Simulation summary

| formula | space group | system | method | remark | ionization potential (IP) [eV] |
|---|---|---|---|---|---|
| NdH2O2Cl | P21/m | (010) surface, 3.8 Å film | PBEsol | - | 4.5 |
| HfMo2O8 | - | neutral O vacancy (2-fold site) in a sheet, 33-atom cell | HSE06 | - | 7.2 |
| Ba₃Cu₂O₅ | - | (010)-oriented film, film thickness ~8 Å, plane indexed on the ordered lattice, Pb replacing the outermost Ba atoms | HSE06 | doubtful | 4.2 |
| Cs₂Al₂P₂S(010) surface | C2/m | thickness t = 4.0 Å | r2SCAN+SOC | - | 3.4 |